Within optB88-vdW//rev-vdW-DF2, the reaction Si3H8* → SiH3SiHSiH3* + H* on Si-terminated CoSi2(111) precovered with 3.4 (EtCp) per nm² (1.49 nm² cell) (remark: the same calculation in rev-vdW-DF2 missed its lab check on clean surfaces' barriers; the layer has a lower arrangement that the search missed) is found to have an energy barrier for the surface reaction from the adsorbed initial state of 1.98 eV and a saddle-point energy with respect to the gaseous reactant of 1.35 eV.
Within optB88-vdW//rev-vdW-DF2, the reaction HCHO* → HCO* + H* on Ir(111) precovered with 2.9 CH2CHCH2 per nm² (1.03 nm² cell) (remark: the same calculation in rev-vdW-DF2 missed its lab check on clean surfaces' barriers; the saddle is mainly another motion than the bond's breaking) is found to have an energy barrier for the surface reaction from the adsorbed initial state of 0.15 eV and a reverse activation energy relative to the separately adsorbed products of 0.74 eV.
the reaction SiH3CH3* → CH3* + SiH3* on Ni-terminated δ-Ni2Si(100) (axes b < a < c) precovered with 5.7 Cl per nm² (1.05 nm² cell) was studied in optB88-vdW//rev-vdW-DF2 (remark: the same calculation in rev-vdW-DF2 missed its lab check on clean surfaces' barriers; the layer rearranges into a higher form than its reference, and a lower one may exist; the barrier may be too low, as DFT didn't follow the whole path), where its energy barrier for the surface reaction from the adsorbed initial state equals 1.30 eV, its reverse activation energy relative to the separately adsorbed products equals 1.09 eV and its saddle-point energy with respect to the gaseous reactant equals -0.11 eV.
Within r²SCAN+rVV10//rev-vdW-DF2, the reaction CO2* → CO* + O* on Al-terminated NiAl(100) (remark: the same calculation in rev-vdW-DF2 missed its lab check) is found to have an energy barrier for the surface reaction from the adsorbed initial state of 0.73 eV and a saddle-point energy with respect to the gaseous reactant of -1.67 eV.
the reaction AlH3(N(CH3)3)* → AlH2(N(CH3)3)* + H* on Al/Rh-terminated RhAl(110) precovered with 15.8 Rh per nm² (in-plane cell area 1.01 nm²) was studied in optB88-vdW//rev-vdW-DF2 (remark: the same calculation in rev-vdW-DF2 missed its lab check on clean surfaces' barriers; an adsorbed state may be short-lived; it may split as it lands), where its energy barrier for the surface reaction from the adsorbed initial state equals 0.05 eV.
Within RPBE//rev-vdW-DF2, the reaction Mo(CH2CHCH2)Cp(CO)2* → Mo(CH2CCH2)Cp(CO)2* + H* on Mo(321) precovered with 1.8 CH2CHCH2 per nm² (1.67 nm² cell) (remark: the layer rearranges into a higher form than its reference, and a lower one may exist; an adsorbate's ring lies on the surface, and has nearly left its metal; the search may have missed a lower arrangement of the layer) is found to have an energy barrier for the surface reaction from the adsorbed initial state of 1.04 eV.
Within optB88-vdW//rev-vdW-DF2, the reaction Ru(C6H6)(chd)* → Ru(cyclo[CH2CHCHCHCHCH])(C6H6)* + H* on Al-terminated RuAl(100) precovered with 14.9 Al per nm² (1.61 nm² cell, chd: 1,3-cyclohexadiene) (remark: the same calculation in rev-vdW-DF2 missed its lab check on clean surfaces' barriers; the barrier may be too high, as the path starts above the reactants' lowest state; the layer is metastable; the barrier may be too low, as DFT didn't follow the whole path) is found to have an energy barrier for the surface reaction from the adsorbed initial state of 0.90 eV, a saddle-point energy with respect to the gaseous reactant of -0.07 eV and a transition-state energy relative to that on the clean surface, both referenced to the gas phase of -0.12 eV.
the reaction Rh(CH2CHCHCH2)(Cp)* → Rh(Cp)* + CH2CHCHCH2* on Rh(111) was studied in RPBE//rev-vdW-DF2 (remark: an adsorbate's ring lies on the surface, and has nearly left its metal; DFT didn't follow the whole path), where its energy barrier for the surface reaction from the adsorbed initial state equals 0.57 eV.
Within optB88-vdW//rev-vdW-DF2, the decomposition of CH<sub>3</sub>CH<sub>2</sub>CH<sub>2</sub>C* into CH<sub>3</sub>CH<sub>2</sub>CHC* and H* over Si/Ti-terminated TiSi<sub>2</sub>(131) in the C54 phase (lattice constants ordered a < b < c) (remark: the same calculation in rev-vdW-DF2 missed its lab check) is found to have an energy barrier for the surface reaction from the adsorbed initial state of 0.77 eV.
H<sub>2</sub>O* → OH* + H* on Cp-precovered Ru(10-15) (1.8 Cp/nm²) (in-plane cell area 1.69 nm²) was studied in r²SCAN+rVV10//rev-vdW-DF2 (remark: the same calculation in rev-vdW-DF2 missed its lab check on clean surfaces' barriers), where its energy barrier for the surface reaction from the adsorbed initial state equals 0.69 eV and its reverse activation energy relative to the separately adsorbed products equals 1.87 eV.
SiH<sub>3</sub>N(CH<sub>3</sub>)<sub>2</sub>(a) → N(CH<sub>3</sub>)<sub>2</sub>(a) + SiH<sub>3</sub>(a) on Si-terminated NbSi<sub>2</sub>(10-12) with 3.9 adsorbed CH<sub>3</sub>O per nm² (in-plane cell area 1.53 nm²) was studied in RPBE//rev-vdW-DF2 (remark: an adsorbed state may be short-lived; only an estimate, as no saddle converged; further bonds break past the saddle), where its energy barrier for the surface reaction from the adsorbed initial state equals 0.32 eV.
HCN(ads) → CN(ads) + H(ads) on the Pt(111) surface was studied in RPBE//rev-vdW-DF2, where its energy barrier for the surface reaction from the adsorbed initial state equals 1.09 eV and its saddle-point energy with respect to the gaseous reactant equals 0.62 eV.